We ran r2SCAN+rVV10 on the reaction O-SiMe3* + InMe3 → O-InMe2* + SiMe4 (inhibitor's displacement; following O-H* + SiMe3(NMe2) → O-SiMe3* + HNMe2; the grafted Si is bonded to one O of the surface) on α-cristobalite SiO2(101) with single silanols (one OH per surface Si) at 4.9 per nm² (1.63 nm² cell) and found that its transition-state Bader charge of the reacting O atom is -1.67 e, its transition-state Bader charge of the reacting Si atom is 2.92 e, its transition-state Bader charge of the reacting In atom is 1.31 e and its transition-state Bader charge of the reacting C atom is -0.59 e.
When the reaction O-H* + Ru(EtCp)2 → O-Ru(EtCp)* + EtCpH (Ru(EtCp)2 = bis(ethylcyclopentadienyl)ruthenium) at a full inhibitor layer of (dimethylamino)trimethylsilane (bound by SiMe3(NMe2) + H* → SiC3H9* + C2H7N; 2.5 per nm²) on amorphous HfO2 with 6.7 OH per nm² (1.19 nm² cell) is calculated with r2SCAN+rVV10 (remark: an unconfirmed saddle; one patch of a glass that a learned potential made), the transition-state Bader charge of the reacting O atom is -1.29 e, the transition-state Bader charge of the reacting H atom is 0.10 e, the transition-state Bader charge of the reacting Ru atom is 0.80 e and the transition-state Bader charge of the reacting C atom is 0.01 e.